{"compound": "Cl/GaAs(110) with 13.3 Cl atoms nm⁻² adsorbed on the originally clean surface", "system": "1.35 nm² supercell", "method": "r2SCAN+rVV10", "remark": "a rebuilt layer, which a real surface needn't reach; from a provisional projection", "average Ga-As back-bond ICOHP before surface modification (bonds that stay intact, surface Ga that receives 1 added Cl) [eV]": -4.89, "final-state average ICOHP of the unbroken back bonds to As of surface Ga atoms having 1 added Cl neighbours [eV]": -4.80}